When a shorted capacitor of wurtzite AlN (0001) between Nb(110) electrodes (8 cation planes thick, bcc Nb strained to fit the film, abrupt single-domain model) is calculated with r2SCAN+rVV10 (remark: not checked against measurements), the out-of-plane zero-field polarization of the structure in the film's middle (counted from the layered hexagonal structure) is 136.6 μC/cm², the electric displacement field in the film's middle is 138.0 μC/cm², the out-of-plane strain in the film's middle (relative to the bulk at the same in-plane lattice) is 0.0 % and the mean out-of-plane polar cation-anion offset in the bulk is 0.59 Å.

We ran r2SCAN+rVV10 on a short-circuited NbN(111)/Hf0.5Zr0.5O2(001)/NbN(111) capacitor with a polar Pca2_1 film and Nb-terminated electrodes (ordered alloy, 8 cation layers thick, NbN (NaCl structure) strained to the film's in-plane lattice, single-domain state, abrupt interfaces, polarization zero at cubic fluorite) (remark: not checked against measurements; an electrode reconstructed) and found that its out-of-plane zero-field polarization of the structure in the film's middle (counted from cubic fluorite) is 48.2 μC/cm², its electric displacement field in the film's middle is 46.5 μC/cm² and its out-of-plane strain in the film's middle (relative to the bulk at the same in-plane lattice) is 0.1 %.

We ran r2SCAN+rVV10 on a short-circuited metal-insulator-metal stack (metal: Pt(111), insulator: wurtzite Al0.67Sc0.33N(0001)) (8 cation planes thick, ordered alloy with zigzag chains of the rarer cation, at -2% biaxial strain, fcc Pt strained to fit the film, abrupt single-domain model) (remark: not checked against measurements) and found that its out-of-plane zero-field polarization of the structure in the film's middle (counted from the layered hexagonal structure) is 120.9 μC/cm², its electric displacement field in the film's middle is 122.1 μC/cm², its out-of-plane strain in the film's middle (relative to the bulk at the same in-plane lattice) is 0.1 % and its mean out-of-plane polar cation-anion offset in the bulk is 0.57 Å.

We ran r2SCAN+rVV10 on a shorted capacitor of wurtzite Al0.67Sc0.33N (0001) between Ru-ended RuAl(001) electrodes (8 cation planes thick, ordered alloy with zigzag chains of the rarer cation, CsCl-type RuAl strained to fit the film, abrupt single-domain model) (remark: not checked against measurements; the electrode is strained by up to 5.5%) and found that its out-of-plane zero-field polarization of the structure in the film's middle (counted from the layered hexagonal structure) is 102.5 μC/cm², its electric displacement field in the film's middle is 100.6 μC/cm² and its out-of-plane strain in the film's middle (relative to the bulk at the same in-plane lattice) is -0.3 %.